Relaxed structures from a DFT study of the aqueous equilibrium [Cr(C2H3O2)(H2O)5]²⁺ ⇌ [Cr(C2H3O2)(OH)(H2O)4]⁺ + H⁺; ligand, in any protonation state: acetate

They can include metastable forms and fragments. Learned potentials proposed many of the starting structures.

A dissolved species (2 C, 1 Cr, 12 H and 7 O atoms, charge +1, quartet), relaxed in B3LYP-D4 in a continuum of water:
22
pbc="F F F"
Cr -0.781 -0.085 -0.546
O 0.465 0.161 0.933
C 1.593 -0.413 1.194
C 2.32 0.108 2.405
O 2.069 -1.34 0.504
H 1.669 0.014 3.288
H 2.529 1.18 2.267
H 3.256 -0.437 2.57
O 0.413 1.097 -1.8
O -1.973 -1.154 0.413
O -2.091 -0.211 -2.125
O 0.265 -1.643 -1.278
O -1.67 1.685 0.013
H 1.277 0.726 -2.047
H 0.589 2.001 -1.489
H -1.668 -1.346 1.313
H -3.025 -0.363 -1.902
H -2.076 0.517 -2.77
H -0.207 -2.491 -1.219
H 1.066 -1.702 -0.651
H -1.378 2.033 0.874
H -2.642 1.663 0.052

A dissolved species (2 C, 1 Cr, 10 H and 6 O atoms, charge +1, quartet), relaxed in B3LYP-D4 in a continuum of water:
19
pbc="F F F"
Cr 0.34 0.266 0.564
O -0.346 1.066 -1.156
C -0.83 -0.06 -1.532
C -1.496 -0.224 -2.854
O -0.673 -1.03 -0.719
H -2.263 -1.008 -2.801
H -1.923 0.728 -3.194
H -0.727 -0.541 -3.579
O 0.795 -1.009 2.084
O 2.063 -0.269 -0.368
O -1.433 0.664 1.468
O 1.123 1.785 1.295
H 0.41 -0.809 2.955
H 2.213 -1.218 -0.522
H -2.028 -0.083 1.654
H 1.539 1.656 2.162
H -1.382 1.195 2.282
H 1.738 -1.195 2.237
H 2.881 0.084 0.022

A dissolved species (2 C, 1 Cr, 12 H and 7 O atoms, charge +1, quartet), relaxed in B3LYP-D4 in a continuum of water:
22
pbc="F F F"
Cr 0.085 0.542 0.711
O 0.2 -0.295 -1.047
C 0.235 -1.538 -1.395
C 0.291 -1.794 -2.878
O 0.23 -2.482 -0.575
H 1.205 -1.337 -3.287
H 0.285 -2.87 -3.094
H -0.567 -1.306 -3.366
O -0.3 2.327 -0.237
O 1.917 0.863 0.853
O 0.164 -1.236 1.652
O -0.116 1.497 2.522
O -1.991 0.255 0.701
H 0.35 3.028 -0.056
H -0.361 2.265 -1.206
H 2.429 0.457 0.137
H 0.964 -1.356 2.191
H 0.216 -1.907 0.885
H 0.613 2.092 2.768
H -0.939 1.991 2.678
H -2.546 1.047 0.6
H -2.364 -0.244 1.447

A dissolved species (2 C, 1 Cr, 12 H and 7 O atoms, charge +1, quartet), relaxed in B3LYP-D4 in a continuum of water:
22
pbc="F F F"
Cr 0.972 0.111 0.382
O -0.639 -0.126 -0.771
C -1.888 0.064 -0.524
C -2.841 -0.253 -1.647
O -2.315 0.475 0.581
H -3.866 0.045 -1.396
H -2.812 -1.338 -1.84
H -2.512 0.252 -2.568
O 2.074 -0.488 -1.238
O 2.582 0.27 1.331
O 1.064 2.041 -0.27
O -0.16 0.754 1.908
O 0.759 -1.825 0.978
H 2.487 0.655 2.215
H -1.116 0.682 1.55
H 2.937 -0.886 -1.027
H 1.947 2.448 -0.234
H -0.155 -2.143 1.08
H -0.105 0.217 2.716
H 0.725 2.2 -1.168
H 1.227 -2.06 1.798
H 1.635 -1.097 -1.855

A dissolved species with 12 outer waters (2 C, 1 Cr, 36 H and 19 O atoms, charge +1, quartet), relaxed in B3LYP-D4 in a continuum of water:
58
pbc="F F F"
Cr -0.451 -0.487 1.195
O 0.577 -0.915 2.833
C 1.632 -1.63 2.984
C 2.343 -1.507 4.305
O 2.089 -2.382 2.086
H 1.626 -1.352 5.122
H 2.994 -0.618 4.254
H 2.969 -2.387 4.498
O 1.142 0.568 0.484
O -2.003 -1.471 1.779
O -1.466 -0.026 -0.499
O 0.32 -2.084 0.221
O -1.088 1.168 2.167
H 1.459 0.319 -0.437
H 1.022 1.545 0.514
H -2.06 -1.563 2.742
H -2.45 -0.078 -0.402
H -1.248 0.809 -1.014
H -0.338 -2.828 0.176
H 1.072 -2.381 0.816
H -0.523 1.955 1.962
H -2.022 1.471 1.945
O -1.762 -3.773 0.45
H -2.358 -3.772 -0.314
H -2.032 -2.985 0.997
O -3.978 -0.393 0.392
H -3.405 -0.912 1.026
H -4.624 -1.011 0.02
O 4.021 -1.84 -1.68
H 4.259 -1.944 -0.724
H 4.831 -1.524 -2.109
O -1.006 2.054 -2.054
H -0.049 2.282 -2.185
H -1.307 1.689 -2.916
O 1.65 2.557 -2.39
H 1.912 1.607 -2.315
H 1.879 2.816 -3.295
O -1.986 3.765 -0.241
H -1.74 3.224 -1.035
H -2.26 4.631 -0.577
O -0.36 -1.282 -2.849
H -0.804 -1.088 -2
H -0.779 -0.656 -3.476
O 4.594 -2.1 0.991
H 5.134 -2.881 1.189
H 3.742 -2.252 1.461
O -3.448 2.12 1.463
H -3.084 2.73 0.781
H -3.828 1.358 0.976
O 1.954 -0.099 -1.928
H 2.712 -0.735 -1.871
H 1.193 -0.581 -2.337
O -1.654 0.715 -4.401
H -1.256 1.042 -5.224
H -2.586 0.553 -4.62
O 0.368 3.142 1.038
H 0.867 3.865 1.447
H -0.405 3.551 0.579
